Simulation summary

ScHfNi(001) slab (No. 62), film 3.8 angstroms in thickness by r2SCAN+rVV10 -> surface energy 1.85 J/m2
UCu$_2$Ge$_2$(100) slab (No. 139), film 4.0 angstroms in thickness by HSE12 (remark: doubtful: it includes the strain energy of another functional's geometry) -> surface energy 1.54 J/m2
YRu$_4$P$_2$(001) slab (No. 136), film 5.6 angstroms in thickness by vdW-DF2 (remark: doubtful: it includes the strain energy of another functional's geometry) -> surface energy 1.66 J/m2
CaPtGa$_2$(001) slab (No. 63), film 6.9 angstroms in thickness by r2SCAN -> surface energy 1.10 J/m2